DFT results

Crystal & System & Theory & Remark & BE(Se 3d5/2) relative to E_vac of the surface prior to adsorption (single-line experimental calibration) [eV] \\
\hline
bare, unpassivated (-111) surface of the monoclinic polymorph of ZrO2 & Se atom (in HSe; bonded to H, and to 2 Zr of the surface) of reacted H2Se (split into HSe (on Zr) and H (on O)), 0.75 nm⁻² coverage & r²SCAN ΔSCF on r²SCAN+rVV10 geometries & its lab check passed, but had no case like this; its calibration, in a metal, may not carry over; other products may be lower & 59.25 \\